Si (Fd-3m), Mo on Si's site at the 30° Shockley partial, Burgers vector 1/6⟨112⟩, line along ⟨110⟩, glide plane (111), core structure: glide set, with its core atoms paired along the line, one defect per 15.4 Å of line
functional: r2SCAN meta-GGA
distance between molybdenum and its closest atom in the bulk, charge 0: 2.45 Å
Löwdin atomic charge on Mo in the bulk (q = 0): 0.42 e
Hirshfeld-projected atomic moment of molybdenum in the bulk for defect charge 0: 1.62 μ_B
relaxation volume in the bulk, charge state 0: 5.9 Å^3

Mo_i in amorphous ZrSiO$_{4}$, charge state +3, ground-state site in each structural model, averaged over models
functional: r2SCAN meta-GGA
remark: this method missed its lab check; a learned potential made the glass
distance between Mo and the closest atom: 2.02 Å

an extra Mo atom in amorphous Hf2Si2O5N2, charge 0, mean over cells' lowest sites
functional: r2SCAN meta-GGA
remark: this method missed its lab check; a learned potential made the glass
distance between Mo and the closest atom: 2.06 Å